BiCGaO5 (space group P21/c); r2SCAN+rVV10; mass density: 6.87 g cm⁻³; E_compound − E_competing phases: 3 meV per atom; cohesive energy: 5.12 eV/atom
AsFeOSr (space group P21/m); r2SCAN; mass density: 5.42 g cm⁻³; E_compound − E_competing phases: 66 meV per atom; cohesive energy: 4.53 eV/atom; N(E_F): 0.16 per eV per atom
CaZn3S4 (space group Pmn21); r2SCAN; mass density: 3.63 g cm⁻³; E_compound − E_competing phases: 67 meV per atom; cohesive energy: 3.57 eV/atom
Ag4NiTe4 (space group P21/c); r2SCAN+rVV10; mass density: 7.99 g cm⁻³; E_compound − E_competing phases: 71 meV per atom; cohesive energy: 3.13 eV/atom; N(E_F): 0.16 per eV per atom
CrF6In (space group R-3); r2SCAN; mass density: 4.48 g cm⁻³; E_compound − E_competing phases: -1 meV per atom; cohesive energy: 4.33 eV/atom
Cu3WO5 (space group P21/m); r2SCAN+U; mass density: 5.63 g cm⁻³; E_compound − E_competing phases: 141 meV per atom
Mn3MoNbP5 (space group P21/m); r2SCAN+rVV10; mass density: 5.84 g cm⁻³; E_compound − E_competing phases: 13 meV per atom; cohesive energy: 4.80 eV/atom; N(E_F): 0.46 per eV per atom
Os3ZnZr2 (space group P63/mmc); r2SCAN; mass density: 13.66 g cm⁻³; E_compound − E_competing phases: 115 meV per atom; cohesive energy: 6.54 eV/atom; N(E_F): 0.73 per eV per atom